{"compound": "monoclinic ordered In0.5Al0.5P0.25Sb0.75", "space_group": "Pm", "system": "Si_Sb (site 1 of 3), 1 in 12", "method": "r2SCAN+SOC", "remark": "doubtful", "substitution energy E_sub [eV]": 0.81}
{"compound": "tetragonal Ta3Mo5", "space_group": "I4mm", "system": "Ti_Ta (next to 8 Mo and 6 Ta), 1 in 12", "method": "SevenNet-0 (machine-learned potential)", "substitution energy E_sub [eV]": -0.11}
{"compound": "Ti4SnSiN2", "space_group": "P-6m2", "system": "As substituting for N, 1 in 8", "method": "PET-OMat-S (machine-learned potential)", "substitution energy E_sub [eV]": 4.14}
{"compound": "monoclinic Mg2B", "space_group": "C2/m", "system": "C_B, 1 in 18", "method": "PBEsol", "substitution energy E_sub [eV]": 0.67}
{"compound": "ZrTiTa2N4", "space_group": "Pmm2", "system": "Hf substituting for Ti, 1 in 4", "method": "BEEF-vdW", "remark": "doubtful: it includes the strain energy of another functional's geometry", "substitution energy E_sub [eV]": -0.24}
{"compound": "thortveitite-type In2Si2O7", "system": "W_Si, 1 in 6", "method": "PBEsol", "substitution energy E_sub [eV]": 4.85}
{"compound": "WAl5", "space_group": "P6322", "system": "Mo substituting for Al (site 3 of 3), 1 in 30", "method": "PBEsol", "substitution energy E_sub [eV]": 0.71}
{"compound": "TiMoC", "space_group": "I41md", "system": "W substituting for Mo, 1 in 10", "method": "HSE06", "remark": "doubtful: it includes the strain energy of another functional's geometry", "substitution energy E_sub [eV]": 0.13}
{"compound": "cubic Laves phase NbCr2", "system": "Na_Cr, 1 in 16", "method": "SCAN", "remark": "doubtful: it includes the strain energy of another functional's geometry", "substitution energy E_sub [eV]": 4.38}
{"compound": "β-Si3N4", "space_group": "P63/m", "system": "Cd substituting for Si, 1 in 18", "method": "SevenNet-l3i5 (machine-learned potential)", "substitution energy E_sub [eV]": 7.81}
{"compound": "tetragonal Hf3Te2", "space_group": "I4/mmm", "system": "Sn_Hf (10-fold site), 1 in 15", "method": "r2SCAN+D3(BJ)", "substitution energy E_sub [eV]": 1.08}
{"compound": "orthorhombic Sc2CuSi3", "space_group": "Fmmm", "system": "Lu_Sc (next to 2 Cu and 10 Si), 1 in 12", "method": "HSE06", "remark": "doubtful: it includes the strain energy of another functional's geometry", "substitution energy E_sub [eV]": -0.09}